PET-MAD-S 1.6+D3(BJ) (machine-learned potential) gives KLiAu₂S₂ (space group Amm2, No. 38) (remark: without LO-TO splitting) a highest optical phonon frequency at Γ of 338 1/cm.